half-Heusler ScRhTe, substitutional cobalt impurity at the rhodium site (CoRh), site fraction 1/8; r2SCAN+rVV10; substitution energy: 1.28 eV
Pd12Ag3Ga [P4/mmm], Pt substituting for Ag (site 1 of 2), 1 in 6; PET-OMat-S (machine-learned potential); substitution energy: 0.02 eV
SnSb2Te4 [R-3m], I substituting for Te (3-fold site), 1 in 16; DFT-HSE06 (remark: doubtful: it includes the strain energy of another functional's geometry); substitution energy: 0.52 eV
Au3Al2 [Pnma], substitutional indium impurity at the gold site (InAu) (next to 6 Al and 4 Au), site fraction 1/24; DFT-HSE06; substitution energy: 1.34 eV
RbKMg2H6 [P4/mmm], substitutional sodium impurity at the potassium site (NaK), site fraction 1/4; optB86b-vdW (remark: doubtful: it includes the strain energy of another functional's geometry); substitution energy: 0.56 eV
Mg2TaPt3 [P4/mmm], substitutional zinc impurity at the magnesium site (ZnMg), site fraction 1/8; DFT-HSE06; substitution energy: 0.35 eV
YRu2CP [C2/c], substitutional strontium impurity at the yttrium site (SrY), site fraction 1/6; DFT-PBEsol; substitution energy: 1.55 eV
Hf3Zr2S4Se6, substitutional bismuth impurity at the hafnium site (BiHf) (next to 6 Se) in a sheet, site fraction 1/6; DFT (LDA) (remark: doubtful: it includes the strain energy of another functional's geometry); substitution energy: 4.08 eV
L12 CoPt3, substitutional manganese impurity at the cobalt site (MnCo), site fraction 1/8; SevenNet-l3i5 (machine-learned potential); substitution energy: -0.95 eV
HfNi2Si2 [I4/mmm], substitutional antimony impurity at the nickel site (SbNi), site fraction 1/10; MS0 (remark: doubtful: it includes the strain energy of another functional's geometry); substitution energy: 4.09 eV
Nb3GaC2 [P6_3/mmc], substitutional lead impurity at the gallium site (PbGa), site fraction 1/8; BEEF-vdW (remark: doubtful: it includes the strain energy of another functional's geometry); substitution energy: 1.50 eV
Al8P3As2Sb3 [Cm], substitutional nitrogen impurity at the arsenic site (NAs) (site 1 of 2), site fraction 1/4; DFT-r2SCAN; substitution energy: 0.70 eV